Computed values

RPBE predicts that diffusion of the pair of substitutional Al and a vacancy on Co sites along the Σ11 (113)[1-10] symmetric tilt grain boundary in fluorite CoSi2 (remark: not checked against measurements; the defect's lowest form includes an antisite, and might come apart) has an E_seg relative to the same defect in bulk CoSi₂ (negative = bound) of -1.76 eV.